DFT results

Formula & Space group & System & Functional & Remark & Result \\
\hline
Sc/Cl co-substituted polar orthorhombic ZrO$_2$, Sc at 3.12% of the cation sublattice and Cl at 1.56% of the anion sublattice & - & cell and ions relaxed to zero stress, single Zr$_{31}$ScO$_{63}$Cl SQS cell & r2SCAN+rVV10 & not checked against measurements & mean optical permittivity 5.08 \\
AbbA CbA-stacked antiparallel heterobilayer of ZrSe$_2$ on GaSe & - & stacking order: bottom → top, anions: uppercase, in-plane lattices: strained to match & rev-vdW-DF2 & not checked against measurements; sensitive to the choice of valence shells & energy relative to AbbA BaC stacking -23.11 meV per unit cell; interlayer spacing between the facing atomic planes 3.040 Å \\
interstitial Sn impurity in hydrogenated silicon carbonitride dielectric (amorphous SiCN:H, [H] = 39 at.%) & - & q = 0 e, averaged over the simulation cells & r²SCAN & the glass is a bond-switching model; an electronic state is unsure & Bader charge of Sn (at the transition state of migration) 0.44 e; net spin moment (at the transition state of migration) 0.5 μB; distance from Sn to its nearest atom (at the transition state of migration) 2.11 Å; strain energy of the glass (at the transition state of migration) 2.75 eV \\
ZrO$_2$ in the polar orthorhombic Pca2_1 structure with Si replacing 6.25% of the cations, the dopants filling adjacent (001) cation planes of the polar phase in turn & - & variable-cell relaxation to zero stress, Zr$_{30}$Si$_2$O$_{64}$ supercell & HSE & not checked against measurements & mean optical permittivity 4.56 \\
a single Cu adatom on Cu(100) with Ni in a quarter of its top layer & - & - & transition-state theory on r2SCAN+rVV10 & not checked against measurements; the added element's arrangement is assumed & rate per path of hopping in the easiest direction (25 °C) 1.6 s⁻¹; rate per path of hopping in the easiest direction (100 °C) 480 s⁻¹; rate per path of hopping in the easiest direction (250 °C) 330000 s⁻¹; rate per path of hopping in the easiest direction (400 °C) 1.2e+07 s⁻¹ \\
cubic SrTiO3 & Pm-3m & As on Ti's site, with the pure elements as reservoirs & rev-vdW-DF2 with HSE06 band edges & not checked against measurements & formation energy with Fermi level in mid gap 5.50 eV; most stable charge with Fermi level in mid gap 1 e \\
H atom transfer from adsorbed SiH$_4$ to the Si-terminated (112) surface of tetragonal WSi$_2$, leaving SiH$_3$* & - & - & harmonic transition-state theory on r2SCAN+rVV10//rev-vdW-DF2 & the same calculation in rev-vdW-DF2 missed its lab check on barriers & log10 of the forward rate constant in s⁻¹ (200 °C) 7.4; log10 of the forward rate constant in s⁻¹ (300 °C) 8.0; log10 of the forward rate constant in s⁻¹ (400 °C) 8.4; log10 of the backward rate constant in s⁻¹ (300 °C, per site at unit coverages) -2.6; log10 of the reaction probability per collision from the gas (300 °C) -3.7 \\
the reaction SiCl2I2* → SiClI2* + Cl* on Si-terminated hexagonal MoSi2(10-11) & - & - & RPBE//rev-vdW-DF2 & an earlier saddle may be higher; the reactant is unbound in this method, so this means little & activation barrier from the adsorbed reactant 0.84 eV \\
amorphous In-Ga-Zn-O (In:Ga:Zn = 4:2:3) & - & O atom (bonded to 2 In, 1 Ga and 1 Zn; 3.19 Å from the defect) at an O vacancy (charge +2; the missing O was bonded to 2 In, 1 Ga and 1 Zn; nearest metals Zn at 1.8 Å, Ga at 2.5 Å, In at 2.6 Å, In at 2.7 Å and Zn at 3.5 Å) & r²SCAN & not checked against measurements; a learned potential made the glass; the structure isn't a minimum in HSE06; without the cell's charged background, about 0.2 eV higher per unit of positive charge; with the core hole its sign may differ & initial-state O 1s binding-energy shift (relative to its element's mean in the defect-free film) 0.14 eV; initial-state O 1s binding-energy shift (relative to the same atom without the defect) -0.11 eV \\
the gas-phase dissociative electron attachment e⁻ + CFBrI → CFI + Br⁻ & - & - & PBE0-D3(BJ)//ωB97X-D3(BJ) & not checked against measurements & thermochemical threshold energy at 0 K -0.97 eV \\
the gas-phase dissociative electron attachment e⁻ + MoCp2Me → MoCp2⁻ + CH3 & - & - & r2SCAN-D4//ωB97X-D3(BJ) & not checked against measurements & thermochemical threshold energy at 0 K 1.17 eV \\
α-cristobalite SiO$_2$(101) with a single-silanol density of 4.9 nm⁻² & - & band of the symmetric C-H stretch of CH3 bonded to N (2 modes per cell) at the reacting site after the step O-H* + Mo(NtBu)2(NMe2)2 → O-Mo(NtBu)2(NMe2)* + HNMe2, 1.6 nm² supercell & GGA-PBEsol & the product may have lower forms & mean length of the stretching bonds 1.109 Å \\
clean α-Al$_2$O$_3$(0001) & - & C atom (bonded to 2 H and 2 C) of intact adsorbed EtCOOH, surface concentration Γ = 0.73 nm⁻² & r2SCAN ΔSCF on r2SCAN+rVV10 geometries & at best metastable, as a reacted form is lower & core-level C 1s binding energy (from the vacuum level of the adsorbate-free surface, calibrated to one measured line) 291.27 eV \\
Si(111) with one H on each top Si atom & - & etch step F2(g) → F (on a further Si) + F (on the site's own Si), with the surface's Si-Si (the named bond) and Si-Si parted (the first reaction of F2 near the Si-Si back bond of (*Si)2SiF2; once the site has reacted with 1 HF), surface unit cell of 1.15 nm² & HSE06-D3(BJ)//r2SCAN+rVV10 & not checked against measurements & adsorption energy before reaction (negative if bound) -0.04 eV; reaction energy (from the separated reactants to the product) -5.85 eV \\
Ir(111), with a quarter layer of O in fcc hollows (2×2) & - & C atom (in CH3; bonded to 3 H, and to O of the surface) of reacted AlHMe2 (split into CH3Al (on Ir and O), H (on Ir) and CH3 (on O)), coverage 0.98 per nm² & RPBE ΔSCF on r2SCAN+rVV10 geometries & not checked against measurements; other products may be lower & core-level C 1s binding-energy shift (relative to C bonded to 3 H and Al in gaseous AlHMe2, after adding the adsorbate-free surface's work function) 1.39 eV \\
dissociation of [VO$_2$(C$_3$H$_4$O$_4$)(H$_2$O)$_3$]⁺ into [VO(C$_3$H$_2$O$_4$)(OH)(H$_2$O)$_2$], H$_2$O and H⁺ in water & - & ligand, in any protonation state: malonate & ωB97M-V/C-PCM//B3LYP-D4 with no outer waters and a literature proton hydration energy & the same calculation in ωB97M-V/SMD missed its lab check & pKa at 25 °C -9.8 \\
Al3Sc & Pm-3m & Ar on Al's site & RPBE & not checked against measurements & formation energy relative to that of Ar's most stable site (extreme Al-rich limit, where a native defect costs no energy) 1.72 eV; formation energy relative to that of Ar's most stable site (extreme Sc-rich limit, where a native defect costs no energy) 0.00 eV; formation energy relative to that of Ar's most stable site (chemical potentials midway between their two extremes) 0.24 eV \\
O2 adsorbed on bare Ge(100), with buckled dimers (p(2×2)) & - & coverage 0.78 per nm², intact & r2SCAN+rVV10 & at best metastable, as a reacted form is lower in r2SCAN+rVV10 & shortest bond from adsorbate O to surface Ge 1.86 Å; largest change in O-O bond length on adsorption 0.266 Å \\
gas-phase dissociation HfCl4(PMe3) → HfCl4 + PMe3 & - & - & PBE0-D3(BJ)//ωB97X-D3(BJ) & not checked against measurements & bond dissociation energy at 0 K 1.13 eV \\
beta-Ga$_2$O$_3$ & C2/m & $\mathrm{H_{i}}$-$\mathrm{H_{i}}$ associate, charge 0, Cs symmetry, local vibrational mode: the 3rd highest of 4, mainly a rattling of the whole H2 molecule & RPBE at r2SCAN's lattice & the structure may be metastable in r2SCAN & harmonic wavenumber 982 cm-1 \\
lanthanum- and cerium-doped Pca2_1 HfO$_2$ with the two dopants on 12.5% and 6.25% of the cation sites respectively and 3.12% of the O sites vacant for charge compensation & - & zero stress, single Hf$_{26}$La$_4$Ce$_2$O$_{62}$ SQS cell, homogeneous polarization switching with polar and spacer layers interchanged & r2SCAN+rVV10 & this method missed its lab check; the polar phase is strongly distorted; real films switch at far lower fields & intrinsic coercive field from the path's steepest slope (forward) 9.3 MV/cm; intrinsic coercive field from the path's steepest slope (backward) 7.2 MV/cm \\
polar orthorhombic (Pca21) HfO$_2$ with In on 6.25% of the cation sites and compensating vacancies on 1.56% of the O sites & - & (111)-oriented film, ε = -2% (biaxial), one Hf$_{30}$In$_2$O$_{63}$ special quasirandom structure, monodomain, x1 along the long cell axis, x3 along P referenced to fluorite & r2SCAN+rVV10 & not checked against measurements & piezoelectric constant d33,f of a clamped film (along its normal) -2.59 pm/V \\
gaseous Fe(CO)4(CNMe) & - & name: tetracarbonyl(methyl isocyanide)iron & binary-encounter-Bethe (BEB) theory on Hartree-Fock orbitals with an ωB97M-V threshold & not checked against measurements; its ionization threshold is unsure; Hartree-Fock's electronic state may differ from DFT's & total electron-impact ionization cross section at 50 eV 16.2 Å²; total electron-impact ionization cross section at 70 eV 18.4 Å²; total electron-impact ionization cross section at 100 eV 19.1 Å²; total electron-impact ionization cross section at 200 eV 16.8 Å²; total electron-impact ionization cross section at 500 eV 10.7 Å²; total electron-impact ionization cross section at 1000 eV 6.73 Å² \\
bare molybdenum(110) & - & reaction MoO2Cl2 → MoO2Cl* + Cl* at a full inhibitor layer of butanoic acid (bound by nPrCOOH → C4H7O* + O* + ½ H2; 3.9 per nm²), less one molecule per cell,, 1.54 nm² supercell, gas pressure 10 Pa & transition-state theory on rev-vdW-DF2//r2SCAN+rVV10 & not checked against measurements; with estimated vibrations & log10 of the forward rate per site in s⁻¹, ignoring the reverse reaction (400 °C) 4.2 \\